DFT results

transition-state theory on optB88-vdW//r²SCAN+rVV10 predicts that the reaction O-H* + GeH4 → O-GeH3* + H2 on amorphous SiO₂ surface with an OH density of 4.1 nm⁻² (10 Pa gas pressure, 1.45 nm² cell) (remark: not checked against measurements; one patch of a glass that a learned potential made; the slab has a lower form) has a log10 of the rate constant of desorption of the gaseous product in s⁻¹ (250 °C) of 12.8.